crystal	symmetry	method	result
Mg5In8Sn	I-4	r2SCAN	plasma frequency 3.78 eV; root mean square (RMS) electron velocity on the Fermi surface 6.17 ×10⁵ m/s; interconnect figure of merit ρλ 23.4 ×10⁻¹⁶ Ω m²; minimum plasma frequency 3.71 eV; largest principal value of ω_p 3.81 eV; ρλ along the most favorable axis 22.9 ×10⁻¹⁶ Ω m²
KPbFe2Cl8	P1	r2SCAN+U+rVV10	largest local spin moment inside an integration sphere 3.90 Bohr magnetons
PbFCl-type CaIF	-	r2SCAN + SOC	valence-band spin splitting Δ_v 0.00 meV; valence-band spin-splitting constant 0.00 eV Å; spin-splitting energy ΔE (CB) 0.00 meV; CB spin-splitting coefficient α 0.00 eV Å
W2NiIr	Pmm2	r2SCAN	plasma frequency 5.32 eV; root mean square (RMS) electron velocity on the Fermi surface 5.01 ×10⁵ m/s; interconnect figure of merit ρλ 9.13 ×10⁻¹⁶ Ω m²; minimum plasma frequency 4.09 eV; largest principal value of ω_p 6.59 eV; ρλ along the most favorable axis 6.39 ×10⁻¹⁶ Ω m²
BaPdAuGaSn	P4/nmm	r2SCAN	partial DOS of Ba 5d states at E_F per eV and Ba atom 0.59; partial DOS of Pd 4d states at E_F per eV and Pd atom 0.29; partial DOS of Au 5d states at E_F per eV and Au atom 0.087; partial DOS of Ga 4s states at E_F per eV and Ga atom 0.050; partial DOS of Ga 4p states at E_F per eV and Ga atom 0.62; partial DOS of Sn 5s states at E_F per eV and Sn atom 0.043
La5P4S	I4/mmm	r2SCAN+rVV10	5d orbital population per La atom (occupied states) 1.9; 4f orbital population per La atom (occupied states) 0.2; band center ε_4f − E_F of occupied La states -2.08 eV; 3p orbital population per P atom (occupied states) 3.9; band center ε_3p − E_F of occupied P states -2.22 eV; 3p orbital population per S atom (occupied states) 4.6
BaMg5Bi4	P-3m1	r2SCAN+rVV10 shifted to the HSE06 gap	refractive index extrapolated to infinite wavelength 3.62; optical permittivity ε_opt 13.1; refractive index n (λ = 589 nm) 4.51; long-wavelength refractive-index anisotropy 0.175; double refraction for 589 nm light 0.559; direct absorption edge (α = 1 μm⁻¹) 0.87 eV
RbGeBr3	R3m	r2SCAN+rVV10	minimum Ge–Br interatomic distance 2.56 Å; minimum Rb–Br interatomic distance 3.85 Å